With LAK ΔSCF on r²SCAN geometries, we obtain for an In atom (neighbours O at 2.09, 2.13, 2.22, 2.26 and 2.33 Å; H at 1.92 Å; nearest metal Zn at 2.92 Å; 1.92 Å from the defect) at interstitial H (charge -1; as H on metal; nearest metals In at 1.9 Å, In at 2.0 Å, In at 3.0 Å, Zn at 3.5 Å and Zn at 3.6 Å) in amorphous multicomponent oxide with In, Ga and Zn cations in a mole ratio of 2:1:3 (remark: not checked against measurements; a learned potential made the glass; usually not the lowest form at this charge; includes a lasting rearrangement of the glass; without the cell's charged background, about 0.2 eV higher per unit of positive charge) an In 3d core-level binding energy shift relative to the In average in the defect-free film of -0.19 eV. Calculations on Sc substituting for Cu at the Σ5 (210)[001] symmetric tilt grain boundary in fcc Cu (one Sc atom per 0.14 nm² of boundary, pulled along its normal at 0 K with the lateral lattice held, 30-site bicrystal 3.6 Å across at its narrowest with boundaries 12 Å apart, strain counted from the clean bicrystal's length, tension positive) with GGA-PBEsol yield an axial stress at an applied strain of 18% of 13.0 GPa, an axial stress at an applied strain of 18.75% of 13.0 GPa and an axial stress at an applied strain of 19.5% of 11.2 GPa. With r²SCAN+rVV10//rev-vdW-DF2, we obtain for the elementary step HCOOH* → HCO* + OH* over Ru(0001) in the presence of 2.0 preadsorbed CH₂CHCHCH₂ species per nm² (1.02 nm² of surface per periodic cell) (remark: the same calculation in rev-vdW-DF2 missed its lab check on clean surfaces' barriers; an adsorbed state may be short-lived) an E_a,rev (from separately adsorbed products) of 0.90 eV. With HSE06-D3(BJ)//r²SCAN+rVV10 with a ωB97M-V cluster correction, we obtain for the reaction O-WCl4* + AlEt3 → O-WEtCl3* + AlEt2Cl (ligand swap with a co-reactant; following O-H* + WCl5 → O-WCl4* + HCl; the grafted W is bonded to one O and one OH of the surface) on α-cristobalite SiO₂(101) with 4.9 Q3 silanols (single Si-OH) per nm² (cell cross-section 1.63 nm² parallel to the surface) (remark: not checked against measurements) a ΔE_ads before reaction (negative if bound) of -1.36 eV, an energy of the separated products relative to the separated reactants of -0.91 eV, a ΔE_rxn from the separated reactants to the adsorbed products, prior to desorption of -2.24 eV and an E_des of the gaseous product of 1.33 eV. With PBEsol on rescaled r²SCAN geometries, we obtain for Cl trapped at a vacancy of Nb in Nb2N in P-31m (Cl next to 5 Nb and 4 N, including the vacancy's formation, Cl taken from HCl with release of H2, removed Nb referred to the pure element) (remark: not checked against measurements) a solution energy without ZPE correction of 3.93 eV and a heat of solution with the ZPE correction calculated in r2SCAN of 3.93 eV. With r²SCAN+rVV10, we obtain for C in P6₃/mmc, no. 194 (graphite-type structure, uniaxial tension along [2-1-10], all other stress components relaxed) a gap between the layers (at 22.5% tensile strain) of 3.304 Å, a gap between the layers (at 25% tensile strain) of 3.281 Å, a gap between the layers (at 27.5% tensile strain) of 3.253 Å, a gap between the layers (at 30% tensile strain) of 3.228 Å, a gap between the layers (at 32.5% tensile strain) of 3.204 Å and a gap between the layers (at 35% tensile strain) of 3.193 Å. With r²SCAN ΔSCF on r²SCAN+rVV10 geometries, we obtain for a Cl atom (bonded to Hf, and to Ti of the surface; one of 3 alike) of intact adsorbed HfCl4 on hydroxylated anatase TiO₂(001) surface (4.7 terminal OH/nm²) (surface coverage 0.78 nm⁻²) (remark: not checked against measurements; the real surface's full reconstruction is left out) a Cl 2p3/2 core-level shift (CLS) from the line of Cl bound to Hf in gas-phase HfCl₄ of -1.87 eV, an initial-state component of the Cl 2p3/2 binding energy shift with respect to Cl bound to Hf in gaseous HfCl₄ of -0.42 eV and a final-state component ΔE_final of the Cl 2p3/2 shift from Cl bonded to Hf in HfCl₄ gas of -1.45 eV. With r²SCAN on HSE06 geometries, we obtain for a N-on-O substitution neighboring a Zr-on-Hf substitution (NO–ZrHf) in monoclinic HfO₂ in P2₁/c, no. 14 (charge 0, spin 1/2, on the O site with 3 Hf at a mean 2.08 Å, about C1 symmetry, nucleus: Zr with 6 O at 2.04 to 2.25 Å and 1 N at 2.19 Å, part of the defect, 2.19 Å from the atom with the most spin) (remark: this charge is never the stable one) a ⁹¹Zr quadrupole coupling constant C_Q of -30.1 MHz and a N↑ − N↓ in the atom's Voronoi cell of -0.009 electrons. With B2GP-PLYP-D3(BJ)//ωB97X-D3(BJ), we obtain for the gas-phase dissociative ionization e⁻ + Ni(allyl)(hfac) → Ni(hfac) + allyl⁺ + 2 e⁻ (hfac: hexafluoroacetylacetonato) (remark: not checked against measurements) a minimum energy thermochemically required for the reaction at 0 K of 10.38 eV. With optB88-vdW//rev-vdW-DF2, we obtain for the reaction Al(C2H5)* + H* → Al* + C2H6* on Al/Cu-terminated η2-CuAl(001) (axes b < c < a) (remark: the same calculation in rev-vdW-DF2 missed its lab check; a lower minimum lies just before the saddle) an E_a relative to separately adsorbed reactants of 1.38 eV. Calculations on the gas-phase ion-pair formation e⁻ + LaH(tBu)2 → LaH(tBu)⁺ (rearranged) + tBu⁻ + e⁻ with PBE0-D3(BJ)//ωB97X-D3(BJ) (remark: not checked against measurements) yield a minimum energy thermochemically required for the reaction at 0 K of 7.36 eV. Calculations on Hf₀.₅Zr₀.₅O₂:Ce (Pca2₁, Ce on 12.5% of cation sites) ((001) film, ε_xx = ε_yy = -2%, single SQS cell (Hf₁₄Zr₁₄Ce₄O₆₄), lowest unconstrained switching pathway found, 32 f.u. switched) with HSE06 on r²SCAN+rVV10 geometries (remark: not checked against measurements) yield a ferroelectric switching barrier of 31.8 meV per formula unit. With PBEsol ΔSCF on HSE06 geometries, we obtain for a Hf atom (bonded to 6 O at 1.96 to 2.82 Å and 1 H at 1.98 Å; bonded to the added H; 1.3 Å into the orthorhombic Hf0.5Zr0.5O2 from the interface) at an O vacancy with added H (charge +1; 0.4 Å into the orthorhombic Hf0.5Zr0.5O2 from the interface) in a stack of layer of (100)-oriented o-Hf₀.₅Zr₀.₅O₂ with an amorphous SiO₂ underlayer (remark: atoms' shifts narrowly missed their lab check; one small model of the interface; the alloy is an ordered stand-in; includes a wider rearrangement of the stack; the frozen core made Hf's shifts 21% too large in test molecules) a ΔBE (Hf 4f, same atom, with defect minus without) of 0.05 eV, an initial-state term of ΔE_B(Hf 4f) relative to the same atom in the defect-free model of 0.16 eV and a core-hole screening contribution to the Hf 4f shift with respect to the same atom in the absence of the defect of -0.11 eV. Calculations on the reaction Si-C + H2S → Si-SH + H-C of one molecule with one Si-C bond in SiOCN (amorphous, 11 at% H, model formula Si₄₀O₄₀N₁₈C₁₀H₁₄) (bond of 1.98 Å with low transition-state and product energies, the attacked Si with 2 O, 1 N, 1 C, the leaving C with 2 H, 2 Si at 97°, 109° and 140° to the bond) with PBE0-D3(BJ) on r²SCAN+rVV10 geometries (remark: the glass is a bond-switching model) yield a calculated Γ-point band gap of the cell before the molecule is introduced of 6.46 eV, a calculated Γ-point band gap of the supercell in the pre-reaction complex of 6.36 eV, a calculated Γ-point band gap of the cell at the transition state of 5.18 eV and a calculated Γ-point band gap of the product supercell of 6.55 eV. With r²SCAN, we obtain for C on O's site next to interstitial H in β-Ga2O3 in C2/m (on the O site with 3 Ga neighbours at a mean 1.91 Å, net spin 1 μB at charge +2 and 0 μB at charge +1, in a metastable form at charge +1) (remark: it has rearranged away from the named sites; one charge is never the lowest (negative U); the host also self-traps holes; such energies were too low in their lab check) an E_opt (vertical), hole photoionization to the valence band from charge +2 of 2.92 eV. Calculations on a Ga atom (bonded to 4 O; 2.98 Å from the defect) at interstitial H (charge -1; as H on metal; nearest metals Ga at 1.5 Å, Ga at 2.6 Å, Ga at 2.9 Å, In at 2.9 Å and Ga at 3.0 Å) in amorphous indium gallium oxide with an atomic In:Ga ratio of 1:1 with LAK on r²SCAN geometries (remark: such values missed their lab check; a learned potential made the glass; usually not the lowest form at this charge; includes a lasting rearrangement of the glass) yield a ⁷¹Ga quadrupolar coupling constant C_Q of -12.8 MHz.